Simulation summary

Calculations on BaMn2PBi (space group I4mm) with PBEsol (remark: not the ground state) yield a calculated bandgap of 0.0 eV.
Calculations on rhombohedral La2PbTiO6 (space group No. 146) with TASK yield a calculated bandgap of 3.5 eV.
With r2SCAN+D3(BJ)-ATM, we obtain for triclinic C10H18Br2N4S2Sn (space group No. 2) (at 6 GPa) a calculated bandgap of 3.7 eV.
With GW (G0W0 from HSE06), we obtain for C6H10O6 (space group C2) (at 4 GPa) a calculated bandgap of 8.1 eV.